First-principles data

Crystal & System & Theory & Remark & Result \\
\hline
amorphous InGaZnO_x (In/Ga/Zn molar ratio 1/2/1) & Zn atom (bonded to 5 O; 3.56 Å from the defect) at an O vacancy (charge 0; the missing O was bonded to 1 In, 2 Ga and 1 Zn; nearest metals Ga at 1.6 Å, In at 1.7 Å, Ga at 2.1 Å, Zn at 2.5 Å and Zn at 3.6 Å) & HSE06 on r²SCAN geometries & such values missed their lab check; a learned potential made the glass & ⁶⁷Zn NMR quadrupolar coupling parameter C_Q -29.1 MHz \\
gas-phase reaction WCp2H2 + H2O → WCpH2(OH) + CpH & - & ωB97M(2)//PBE0-D3(BJ) & not checked against measurements; the barrier from the reactants' complex may be much higher & ΔH‡ (298 K), one step, relative to separated reactants 180.4 kJ/mol \\
neodymium-doped tetragonal ZrO$_{2}$ (space group P42/nmc) with Nd on 6.25% of its cation sites and compensating vacancies on 1.56% of its O sites & σ = 0, single SQS configuration, Zr$_{30}$Nd$_{2}$O$_{63}$ & r²SCAN+rVV10 & this method missed its lab check; the cell is held, and may deform if free & one third of the trace of the static dielectric tensor at fixed strain 55.7; smallest principal component of the clamped static dielectric tensor 24.6; intermediate principal static dielectric constant at constant strain 56.2; largest eigenvalue of the static dielectric tensor at fixed strain 86.2 \\
PF$_{3}$ adsorbed on the Mo (110) facet & - & detailed balance with unit sticking on rev-vdW-DF2 & this method missed its lab check on binding energies & base-10 logarithm of the desorption rate constant in s⁻¹ at 200 °C 0.8; base-10 logarithm of the desorption rate constant in s⁻¹ at 300 °C 3.5; base-10 logarithm of the desorption rate constant in s⁻¹ at 400 °C 5.3 \\